Computed values

DFT (PBEsol) predicts that TaTiMn [Imma] (remark: doubtful: it relaxed to a cell whose proportions differ from the given one's by over 8%) has a calculated E_g of 0.00 eV. PET-OMAD-S+D3(BJ) (machine-learned potential) gives ordered ZnS0.8Te0.2 [Imm2] a volume of 20.1 Å^3/atom.